Computed values

Crystal; Symmetry; Case; Functional; Remark; Result
CsKF2; P4/mmm; (110) face, slab thickness = 8.6 Å; PBEsol; -; IP 5.28 eV
GeSiO4; Cmmm; (100) surface, 6.1 Å film; HSE06@PBE; -; CBM depth below vacuum 4.65 eV
Zn2InAl3O8; Cm; -; PBE; -; electron band mass 0.28 m0
HfO2 (hafnium oxide); P42/nmc; (100) face, slab thickness = 3.6 Å; MS2; doubtful: it includes the strain energy of another functional's geometry; γ_surf 1.03 J/m²
CoNiGeSi; P21/m; -; PBEsol; -; electronic density of states near the Fermi level (within about 0.2 eV) 0.367 states/eV per atom
Ti3CN2; Immm; (001) face, slab thickness = 13.5 Å; PBE; doubtful: it includes the strain energy of another functional's geometry; γ_surf 2.61 J/m²
Y3Si2F; P-4m2; neutral vacancy on the yttrium sublattice (16-fold site), 24-atom supercell; LDA; -; electronic density of states near the Fermi level (within about 0.4 eV) 0.573 states/eV per atom
LaLuO3; P21/m; (010) surface, 5.6 Å film; r²SCAN; -; γ_surf 1.35 J/m²